BaAuIn3 (I4mm, #107), +1% biaxial strain in the (110) plane by r2SCAN -> volume 28.2 Å³/atom